DFT results

We ran r²SCAN+rVV10 on ZrTe2(0001) grown on YPO4(100) and found that its shortest distance across is 3.11 Å and its interface dipole is -0.02 eV.
We ran r²SCAN+rVV10 on ZrTe(11-20) grown on MoSe2(0001) and found that its shortest distance across is 2.80 Å and its interface dipole is -0.67 eV.
When tin replacing silicon at the interface between TiSi(010) and Si(110) (incorporated dose: 0.8x10^14 at/cm2) is calculated with r²SCAN (remark: an idealized interface; this method failed its lab check), the shift of the electron barrier (doped less clean) is 0.03 eV.
When F-43m BeTe(110) on R-3m RbSmS2(0001) is calculated with r²SCAN+rVV10, the work of separation is 0.16 J/m², the shortest distance across is 3.61 Å and the interface dipole is 1.37 eV.
We ran r²SCAN+rVV10 on Be(0001) grown on V2O5(001) (remark: this method failed a lab check: work of separation) and found that its work of separation is 2.49 J/m².
When TiS2(0001) deposited on Ba2CaWO6(101) is calculated with r²SCAN+rVV10 with HSE06 band edges, the valence offset (film less substrate) is 0.43 eV and the conduction offset (film less substrate) is -3.20 eV.
We ran r²SCAN+rVV10 on ZnGeAs2(101) grown on MgSiAs2(101), coincidence cell 2 and found that its work of separation is 1.74 J/m², its shortest distance across is 2.37 Å and its interface dipole is 0.45 eV.
We ran r²SCAN+rVV10 with HSE06 band edges on a TiSi2(010) [Cmcm]/SrBr2(001) Schottky contact (remark: this method failed a lab check: a barrier's change between two metals on one substrate) and found that its electron barrier is 1.81 eV and its hole barrier is 3.70 eV.
We ran r²SCAN+rVV10 on NiPS3(001) grown on Nb2O5(100) and found that its work of separation is 0.38 J/m², its shortest distance across is 3.04 Å and its interface dipole is -0.23 eV.
We ran r²SCAN+rVV10 on ZrN(100) grown on SnO(001) (remark: this method failed a lab check: work of separation) and found that its work of separation is 0.69 J/m².
We ran r²SCAN+rVV10 on Ho(10-10) grown on La2TiO5(010) and found that its shortest distance across is 2.16 Å and its interface dipole is 1.98 eV.
We ran r²SCAN+rVV10 on BL GeAsSe and found that its work of separation is 0.275 J/m², its shear stiffness is 21.8 GPa/nm and its gap between the layers' outermost nuclei is 2.640 Å.
When Ba3TiS5(001) deposited on CaCl2(010) is calculated with r²SCAN+rVV10 with HSE06 band edges, the valence offset (film less substrate) is 3.01 eV and the conduction offset (film less substrate) is -1.83 eV.
When Cu2MgSiSe4(110) grown on ZnO(10-10) is calculated with r²SCAN+rVV10, the work of separation is 0.73 J/m², the shortest distance across is 1.86 Å and the interface dipole is 0.04 eV.
When CsGeI3(11-20) grown on As2Se3(010) is calculated with r²SCAN+rVV10, the work of separation is 0.18 J/m², the shortest distance across is 3.54 Å and the interface dipole is -0.02 eV.
When largely disordered Hf3Pd/ZrO2, with 7 interfacial O atoms per nm² is calculated with r²SCAN (remark: a learned potential made the glass; this method failed its lab check), the effective work function is 3.458 eV.